Simulation summary

compound  space group  method  result
Mg2InRuO6  R3, no. 146  r2SCAN  energy gain ΔE of the spin-spiral (SS) state vs. the lowest collinear state 0.8 meV per magnetic atom; spin-spiral rotation angle per unit length 247 ° per nm; spin-spiral wavelength λ 15 Å
orthorhombic CaVO3  Pnma, no. 62  r2SCAN+U  energy gain ΔE of the spin-spiral (SS) state vs. the lowest collinear state 0.0 meV per magnetic atom; relative reduction in the energy cost of a spin twist due to competing magnetic couplings 15 %; angular deviation δθ from collinearity for the nearest twisted spin pair in the magnetic spiral 0.00 degrees; spin-spiral rotation angle per unit length 0 ° per nm
LiCa2Mn2P3  P63/mmc  r2SCAN  energy gain ΔE of the spin-spiral (SS) state vs. the lowest collinear state 17.0 meV per magnetic atom; spin-spiral wavelength λ 13 Å; angular deviation δθ from collinearity for the nearest twisted spin pair in the magnetic spiral 57 degrees; spin-spiral rotation angle per unit length 278 ° per nm
CuV2O6  P-1  r2SCAN+U  energy gain ΔE of the spin-spiral (SS) state vs. the lowest collinear state 0.0 meV per magnetic atom; angular deviation δθ from collinearity for the nearest twisted spin pair in the magnetic spiral 0.00 degrees; spin-spiral rotation angle per unit length 0 ° per nm